Crystal, System, Functional, Remark, Minimum E_seg with respect to an equivalent bulk RuAl site (negative if bound) [eV]
Σ5 (210)[001] symmetric tilt GB in CsCl-type RuAl with S on Ru sites, solute coverage 0.84 atoms/nm², PBEsol, not checked against measurements, -2.08